DFT results

* CoNi2Si6 (P-3m1), neutral silicon antisite on the nickel site, 36-atom supercell, referenced to the pure elements: DFT (PBE) (remark: doubtful) E_form 3.0 eV
* ordered InSe0.5S0.5 (Pm): r²SCAN+D3(BJ) a-axis lattice constant 6.828 Å, lattice constant b 3.946 Å, unit-cell edge length c 16.73 Å, mass per unit volume 5.023 g/cm³, average distance from each atom to its closest neighbor 2.555 Å, conventional unit cell angle β 90.55 degrees
* HfSnSeS3 (C2/m): PET-OMat-S+D3(BJ) (machine-learned potential) modulus of rigidity (Hill average) 21.71 GPa, E_Hill 54.88 GPa, highest zone-center phonon frequency of the computed cell 324.0 cm^-1, νH 0.264
* ordered In0.5Ga0.5Se (P3m1), zinc on the gallium site (site 1 of 2), 1 of 8 replaced: r²SCAN0 computed largest energy gap near the Fermi level 1.058 eV, computed electronic gap between occupied and empty levels 0.000 eV
* Mn2NiZn (P4/mmm): DFT (PBEsol) incompressibility 137 GPa
* Ta2NbVN4 (P3m1): r2SCAN meta-GGA (remark: doubtful: it includes the strain energy of another functional's geometry) heat of formation -1.2 eV atom⁻¹
* LaCu3Ni2 (Cmmm): DFT (PBEsol) electronic DOS in a window of about ±0.4 eV centered on the Fermi energy 0.477 states/eV per atom, mixing enthalpy with respect to P6/mmm LaNi5 and P6/mmm LaCu5 -35.16 meV/atom
* Hf2ZrCN2 (Pm): DFT (PBEsol) electronic DOS in a window of about ±0.4 eV centered on the Fermi energy 0.264 states/eV per atom, mixing enthalpy with respect to P21/m Hf3CN2 and P21/m Zr3CN2 -0.033 meV/atom
* WNi4(110) surface (I4/m), film 8.0 angstroms in thickness: DFT (PBE) computed energy gap 0.0 eV
* CuO (P63mc): DFT (PBE) electronic DOS in a window of about ±0.4 eV centered on the Fermi energy 1.120 states/eV per atom
* ordered Sn0.5Si0.5 (F-43m): GFN1-xTB (tight binding) atomic volume 27 Å³/atom
* ordered InP0.5As0.5(11-20) surface (R3m), film 6.4 angstroms in thickness: HSE06 hybrid DFT computed energy gap 1.2 eV